- amorphous indium gallium oxide with an atomic In:Ga ratio of 3:1, O atom (neighbours Ga at 1.98 Å (which has 4 O), In at 2.13 Å (5 O), In at 2.24 Å (6 O), In at 2.25 Å (6 O); 2.62 Å from the defect) at an O vacancy holding two H (charge 0; as two H on metals; the missing O was bonded to 2 In and 2 Ga; nearest metals Ga at 2.1 Å, In at 2.1 Å, Ga at 2.2 Å, In at 2.5 Å and Ga at 3.3 Å): HSE06 on r2SCAN geometries (remark: such values missed their lab check; a learned potential made the glass) NQCC C_Q for ¹⁷O 2.31 MHz, ηQ 0.37
- alpha-Al2O3 in R-3c, Cu on Al's site, with the pure elements as reservoirs: rev-vdW-DF2 with HSE06 band edges (remark: not checked against measurements) defect formation energy at mid-gap 6.48 eV, q minimizing the formation energy E_f(q) at EF = Eg/2 above the VBM -1 e
- 2×1 reconstruction of Si(100) with one H at each end of every dimer, ordered monolayer of the alkene C8H3F5 (Si-H* + R-CH=CH2 → Si-CH2CH2R*, R = pentafluorophenyl), 3.38 molecules per nm², 2 per cell: r2SCAN+rVV10 on rev-vdW-DF2 geometries (remark: this kind of calculation missed its lab check; such changes were mostly too negative) work function change upon coating (vacuum level shift, no band bending) 0.87 eV
- 4H-SiC in P63mc, P on C's site next to interstitial N, 4H polytype, charge 0, C1 symmetry: HSE06 at r2SCAN's lattice d(N–C) at the defect 1.421 Å
- gaseous CoCl, name: cobalt monochloride: ωB97X-D3(BJ) R_Co–Cl 2.103 Å
- non-crystalline In–Ga–Zn oxide with [In]:[Ga]:[Zn] = 1:3:2, O atom (bonded to 2 Ga and 1 Zn at 1.82 to 2.05 Å), defect-free, quenched sample 1: HSE06 on r2SCAN geometries (remark: such values missed their lab check; a learned potential made the glass) NQCC C_Q for ¹⁷O 5.42 MHz
- gaseous BrF5, name: bromine pentafluoride: ωB97M-V without VV10//ωB97X-D3(BJ) dipole moment μ 1.49 D
- amorphous SiO2 with 4.1 OH per nm², etch step (*O)2Si(OH)2 + HF(g) → (*O)SiF(OH)2 + *OH (HF breaking the Si-O back bond, with a neighbouring group of the surface as the proton's relay), at a site where one Si atom starts bonded to O at 1.60, O at 1.63, O at 1.64, O at 1.64 Å, 1.45 nm² cell: rev-vdW-DF2//r2SCAN+rVV10 (remark: not checked against measurements; one patch of a glass that a learned potential made; one site of one small amorphous model; the surface is metastable, as it has a lower form) energy of adsorption before the reaction step (negative if bound) -0.58 eV, energy of reaction, separated reactants to product -0.50 eV, minimum ΔE_rxn over the sites sampled (separated reactants → product) -0.81 eV
- bare, unpassivated amorphous InGaZnO₄, surface O atom (bonded to Ga and In, and to Ga of the adsorbate; 0.3 Å below the adsorbate-free surface's top heavy atom) beside intact adsorbed GaCl3, coverage 0.86 per nm²: HSE06 ΔSCF on r2SCAN+rVV10 geometries (remark: its lab check passed, but had no case like this; one small patch, and a learned potential made the glass; partly dissociated, with a bond stretched by over 18%) binding energy Eb of the oxygen 1s level with respect to the vacuum level of the surface without adsorbates (calibrated to one measured line) 536.39 eV, ΔBE(O 1s) vs. the substrate peak 0.35 eV
- gaseous Te(OEt)2⁻, doublet, anion of: diethoxotellurium: ωB97X-D3(BJ) ZPE 3.755 eV
- 3-layer stack of MoSi2N4 in AbBcBbA BcCaCcB CaAbAaC stacking, sites lettered from the bottom, anions in capitals: LDA (remark: not checked against measurements) valence band maximum with respect to the top-surface vacuum level -5.271 eV, conduction-band minimum (CBM) measured from the upper-surface vacuum level -3.813 eV
- amorphous In-Ga-Zn oxide (In:Ga:Zn = 1:1:2), Zn atom (bonded to 4 O; 3.88 Å from the defect) at an O vacancy holding two H (charge +2; as one H on metal and a hydroxyl; the missing O was bonded to 2 In and 2 Zn; nearest metals Zn at 1.8 Å, In at 2.1 Å, In at 2.4 Å, Zn at 3.0 Å and Ga at 3.4 Å): r2SCAN (remark: such values missed their lab check; a learned potential made the glass) ⁶⁷Zn NQCC (C_Q) -5.0 MHz, ηQ 0.36
- Ga₂O₃ glass, one He atom, at one cell's bottleneck, in a ring of 4 Ga and 4 O atoms, centred 1.83 Å from the nearest atom of the undisturbed glass, closest contact He to O 2.00 Å: r2SCAN on r2SCAN+rVV10 geometries (remark: not checked against measurements; a learned potential made the glass) activation energy of permeability (peak of the lowest-barrier path across the glass, gas-phase reference) 1.42 eV, energy barrier for diffusion along the easiest path through the glass (highest point minus lowest-energy site) 1.13 eV
- slab model of the monoclinic HfO₂ (100) surface (P21/c, free-standing, 6 cation layers), with 2 HCl taken up on each face per 27 Å² cell: r2SCAN+rVV10 (remark: not checked against measurements) cation sublattice layer spacing L1–L2 (L1 at the surface, both faces averaged) 2.226 Å, cation sublattice layer spacing L2–L3 (L1 at the surface, both faces averaged) 2.779 Å, cation sublattice layer spacing L3–L4 (L1 at the surface, both faces averaged) 2.238 Å
- the reaction SiF3CH3* → SiF2CH3* + F* on Ru(0001): RPBE//rev-vdW-DF2 (remark: not checked against measurements) ΔrE for separately adsorbed species 0.71 eV
- TiSi₂ in Fddd, solute Ta atoms, rich limits set by the pure elements or spontaneous vacancies, ignoring other compounds: RPBE on r2SCAN geometries (remark: not checked against measurements; a lower, disordered structure isn't counted; this route is in doubt) equilibrium activation energy for diffusion by the interstitial mechanism, relative to its most stable site (Ti-rich limit) 4.07 eV, equilibrium activation energy for diffusion by the interstitial mechanism, relative to its most stable site (Si-rich limit) 5.62 eV
- clean molybdenum (110) surface, Mo(CO)6 adsorbed on a full inhibitor layer of butanoic acid (bound by nPrCOOH → C4H7O* + O* + ½ H2; 3.9 per nm²), less one molecule per cell,, 1.54 nm² cell, gas at 10 Pa: transition-state theory on r2SCAN+rVV10 (remark: not checked against measurements; it binds more strongly between the inhibitors; rates may be too high at low temperature; with estimated vibrations) common logarithm of the fraction of sites occupied by the intact molecule at equilibrium at 250 °C, disregarding reactions -6.5
- gadolinium and tantalum co-doped tetragonal-phase ZrO₂ (P42/nmc), at 12.5% and 12.5% of cation sites, respectively, stress-free, one quasi-random Zr24Gd4Ta4O64 cell: LDA (remark: not checked against measurements) shortest lattice parameter of the pseudocubic cell 5.069 Å, median of the three pseudocubic lattice parameters 5.084 Å, largest pseudocubic lattice parameter 5.125 Å
- sinoite (Si₂N₂O), F-on-O substitution (FO), charge -1, atom: N with 3 Si at 1.70 to 1.94 Å, 2.6 Å from the defect: HSE06 ΔSCF on r2SCAN geometries (remark: such values missed their lab check) N 1s core-level shift relative to the perfect crystal -1.39 eV
- clean (100)-oriented TiN surface, reaction RuO4 → RuO3* + O* at a full inhibitor layer of benzotriazole (bound by benzotriazole → C6H4N3* + ½ H2; 5.0 per nm²), less one molecule per cell,, 1.78 nm² cell, gas at 10 Pa: transition-state theory on rev-vdW-DF2//r2SCAN+rVV10 (remark: not checked against measurements; from a constrained structure, not a true saddle; the adsorbed precursor is ionized, so this holds only at about one per cell; the rate leaves out the wait in a deeper state, so may be far too fast; the top may be a constrained point on the way into the layer; with estimated vibrations) log10(r_net / s⁻¹) per site at 150 °C, competing reactions neglected -6.8, log10(r_net / s⁻¹) per site at 250 °C, competing reactions neglected -5.4, log10(r_net / s⁻¹) per site at 350 °C, competing reactions neglected -4.4
- rutile TiO₂ in P4₂/mnm, Er-on-Ti substitution (ErTi): DD-RSH-CAM (remark: this method missed its lab check) upper limit of the stable charge-state range 1 e, lowest value of q among the stable charge states -1 e
- the reaction Al(C2H5)2(Cp)* → Al(C2H5)2* + (Cp)* on Al/Ni-terminated NiAl(110): optB88-vdW//rev-vdW-DF2 (remark: this method puts whole depositions too far uphill) ΔrE for separately adsorbed species -0.30 eV
- w-AlN, C-on-N substitution (CN), net spin 2 μB at charge +1 and 1 μB at charge 0: HSE06 (remark: such values missed their lab check) ΔE_rel at q = +1, initial geometry q = 0 0.71 eV, Huang-Rhys parameter for charge state +1, from the relaxed geometry of charge state 0 12, effective vibrational quantum ħΩ at charge +1 along the generalized coordinate Q between charge states +1 and 0 49 meV, ΔE_rel at q = 0, initial geometry q = +1 0.82 eV, Huang-Rhys parameter for charge state 0, from the relaxed geometry of charge state +1 13, effective vibrational quantum ħΩ at charge 0 along the generalized coordinate Q between charge states +1 and 0 56 meV
- beta-Si₃N₄, C-on-N substitution (CN), charge 0, C3h symmetry: RPBE at r2SCAN's lattice average distance between the defect C atom and 3 neighboring Si atoms 1.805 Å
- gas-phase reaction RhCp(C2Me2)(CO) → RhCp(CO) + butyne, C2Me2: 2-butyne, butyne: 2-butyne: a collision-limit estimate on r2SCAN-D4//PBE0-D3(BJ) (remark: not checked against measurements; the program warned about an electronic state; a ground state's spin is unsure) log10(k∞,max/s⁻¹) at 200 °C -3.0, log10(k∞,max/s⁻¹) at 300 °C 0.8, log10(k∞,max/s⁻¹) at 400 °C 3.4
- an N vacancy near the interface of SiO2 on GaN(1-100), 1.8 Å into the GaN from interface 2, at a site bonded to 4 Ga: HSE06 (remark: one site in one model; one charge is only metastable; not converged with the cell's size; this method missed its lab check) -1/-2 trap level above the GaN valence band edge 4.80 eV, distance below the GaN CBM of the Fermi level at which charge states -1 and -2 have equal formation energy -1.59 eV, (-1/-2) charge transition level above the a-SiO₂ VBM 6.07 eV, thermodynamic transition level (-1/-2), energy below the conduction band minimum of amorphous SiO₂ 1.40 eV, -2/-3 trap level above the GaN valence band edge 4.50 eV, distance below the GaN CBM of the Fermi level at which charge states -2 and -3 have equal formation energy -1.29 eV
- nitrogen–mercury neutral-atom pair in isolation, lowest electronic state found, the interaction energy over the bare nuclei's repulsion: scalar-relativistic r2SCAN (remark: not checked against measurements) screening function at an interatomic distance of 0.2 Å 0.218, screening function at an interatomic distance of 0.25 Å 0.169, screening function at an interatomic distance of 0.3 Å 0.132, screening function at an interatomic distance of 0.35 Å 0.104, screening function at an interatomic distance of 0.4 Å 0.0827, screening function at an interatomic distance of 0.45 Å 0.0670
- argon–bismuth neutral-atom pair in isolation, lowest electronic state found, relative to the separate atoms: scalar-relativistic MP2 (remark: not checked against measurements; lacks spin-orbit coupling, which matters here) pair interaction energy at an interatomic distance of 2.8 Å 0.703 eV, pair interaction energy at an interatomic distance of 3 Å 0.372 eV, pair interaction energy at an interatomic distance of 3.25 Å 0.156 eV, pair interaction energy at an interatomic distance of 3.5 Å 0.054 eV, pair interaction energy at an interatomic distance of 3.75 Å 0.009 eV
- Ba-doped SrTiO₃ perovskite (3 Ba replacing Sr per 4 f.u.), lowest arrangement found, (111) film at 0% biaxial strain, space group Pm, pseudocubic axes a ≤ b ≤ c: PBEsol (remark: not checked against measurements; for one orientation of the dopants; omits the quantum motion that keeps real SrTiO3 non-polar; includes local shifts around the defects) mean polar displacement Δ_Ti along a 0.077 Å, site-averaged Ti polar displacement δb 0.095 Å, avg. Ti polar shift ∥ c 0.095 Å
- Si–N bond cleavage in the silicon oxynitride cluster model Si(OSiH₃)₂(NH₂)-NHSiH₃ by OH⁻ in aqueous solution, 3 further explicit waters, etchant at 1 mol/L, associative path: ωB97M-V/SMD//B3LYP-D4 (remark: this method missed its lab check) reactant complex (RC) electronic energy relative to infinitely separated reactants -36.1 kJ mol⁻¹, TS1 electronic energy relative to the free reactants (Si-O bond forms) -26.4 kJ mol⁻¹, Eel(INT1, adduct) − Eel(separated reactants) -84.1 kJ mol⁻¹, relative electronic energy of TS2 (H transfer, separated reactants as zero) -35.1 kJ mol⁻¹, Eel(INT2, adduct) − Eel(separated reactants) -48.9 kJ mol⁻¹, ΔE(TS3, Si–N cleavage) relative to isolated reactants -43.6 kJ mol⁻¹
- Al₇GaN₈ in Cm, Mo-on-Ga substitution (MoGa), an ordered alloy: HSE06 (remark: a charge may not be stable) lowest value of q among the stable charge states -2 e
- (0001) facet of a graphite crystal, one impact of a neutral 14 eV Ar atom, incident at 45° from the normal, on a line that passes 1.90 Å from C at the top and 0.92 Å from C at the top, slab at 0 K, at the moment of the greatest force on the projectile: r2SCAN (remark: not checked against measurements; one trajectory, not a mean) relative potential energy (reference: substrate at rest, projectile far from the surface) 4.65 eV